Computed values

Ti-V-Cr-Mn compound TiVCrMn [P4mm] | DFT-PBEsol (remark: without LO-TO splitting) | highest optical phonon frequency at Γ: 341 cm^-1